Simulation summary

Q: What does PBEsol give for CrB-type strontium monosilicide in No. 63?
A: The lowest zone-center optical phonon frequency (negative if imaginary) is 109.9 cm⁻¹.

Q: What does LDA give for Ga4AlAs2P3 in Imm2?
A: The heat of formation is -0.42 eV per atom.

Task: estimate the TASK result for hexagonal AlGaCu2O4 in No. 187 (remark: doubtful).
Answer: harmonic average of the effective mass of holes over crystal directions 1.636 mₑ

Q: What does HSEsol give for tetragonal ZnNb2Zr2 in No. 139?
A: The density of states N(E) averaged over approximately EF ± 0.2 eV is 0.975 states/eV per atom.

Task: estimate the LAK result for tetragonal Ru3GeSi2 in No. 123.
Answer: density of states N(E) averaged over approximately EF ± 0.2 eV 0.122 states/eV per atom

Task: estimate the LDA result for monoclinic Ga2Al2TeSSe4 in No. 6.
Answer: me* 0.12 mₑ

Q: What does r2SCAN+SOC give for rhombohedral Ga5PBi3Sb in No. 160?
A: The density of states N(E) averaged over approximately EF ± 0.2 eV is 0.081 states/eV per atom.

Q: What does HSE06 give for hexagonal GaNiO3 in No. 194?
A: The calculated electronic band gap is 0.00 eV.